DFT results

Calculations on alpha-Bi2O5Se with r2SCAN+rVV10 yield a Δa/a (%) per 1% ΔV/V of 0.48, a percentage b-axis strain at 1% volumetric strain of 0.31 and an axial strain ε_c (%) at a volume strain of 1% of 0.22. With r2SCAN+rVV10, we obtain for tetragonal InMg2AgSe4 [I-42m, tetragonal] a Δa/a (%) per 1% ΔV/V of 0.29 and an axial strain ε_c (%) at a volume strain of 1% of 0.41. With r2SCAN+rVV10, we obtain for triclinic AgC2S2O6F6 [P-1, triclinic] a Δa/a (%) per 1% ΔV/V of 0.23, a percentage b-axis strain at 1% volumetric strain of 0.44 and an axial strain ε_c (%) at a volume strain of 1% of 0.22. Calculations on MnP-type MoAs with r²SCAN yield a Δa/a (%) per 1% ΔV/V of 0.38, a percentage b-axis strain at 1% volumetric strain of 0.44 and an axial strain ε_c (%) at a volume strain of 1% of 0.18. With r²SCAN, we obtain for fergusonite TaLuO4 [C2/c, monoclinic] a Δa/a (%) per 1% ΔV/V of 0.27, a percentage b-axis strain at 1% volumetric strain of 0.46 and an axial strain ε_c (%) at a volume strain of 1% of 0.23. With r2SCAN+rVV10, we obtain for ZnIn2SnSb4 [I-42m] a Δa/a (%) per 1% ΔV/V of 0.34 and an axial strain ε_c (%) at a volume strain of 1% of 0.32. With r2SCAN+U, we obtain for melilite-type CoCa2Si2O7 a Δa/a (%) per 1% ΔV/V of 0.31 and an axial strain ε_c (%) at a volume strain of 1% of 0.39. Calculations on orthorhombic Sn2Sr3O7 [Cmcm, orthorhombic] with r²SCAN yield a Δa/a (%) per 1% ΔV/V of 0.33, a percentage b-axis strain at 1% volumetric strain of 0.30 and an axial strain ε_c (%) at a volume strain of 1% of 0.37. With r²SCAN, we obtain for β-Zn2BaP2 a Δa/a (%) per 1% ΔV/V of 0.31 and an axial strain ε_c (%) at a volume strain of 1% of 0.38. With r2SCAN+U, we obtain for trigonal V3K3O8 [P-3m1, trigonal] a Δa/a (%) per 1% ΔV/V of 0.25 and an axial strain ε_c (%) at a volume strain of 1% of 0.49. Calculations on rutile MgF2 with r²SCAN yield a Δa/a (%) per 1% ΔV/V of 0.36 and an axial strain ε_c (%) at a volume strain of 1% of 0.27. Calculations on tetragonal Zr3MgN4 [I4/mmm, tetragonal] with r²SCAN (remark: In frozen waves, with the same functional and other k-points, the mode nearest to the one at 174 cm⁻¹ lies at 200, so that frequency is doubtful) yield a Δa/a (%) per 1% ΔV/V of 0.32 and an axial strain ε_c (%) at a volume strain of 1% of 0.36. Calculations on infinite-layer FeSrO2 with r2SCAN+U yield a Δa/a (%) per 1% ΔV/V of 0.21 and an axial strain ε_c (%) at a volume strain of 1% of 0.57. With r²SCAN, we obtain for Ta2N [P-31m] a Δa/a (%) per 1% ΔV/V of 0.34 and an axial strain ε_c (%) at a volume strain of 1% of 0.31. With r²SCAN, we obtain for tetragonal TaBa2O4 [I4/mmm, tetragonal] a Δa/a (%) per 1% ΔV/V of 0.30 and an axial strain ε_c (%) at a volume strain of 1% of 0.39. With r²SCAN, we obtain for tetragonal Cu2CaSi2 [I4/mmm, tetragonal] a Δa/a (%) per 1% ΔV/V of 0.37 and an axial strain ε_c (%) at a volume strain of 1% of 0.27.